Computed values

Sr₂NiMoO₆ (I4/m); r²SCAN; density 5.84 g/cm³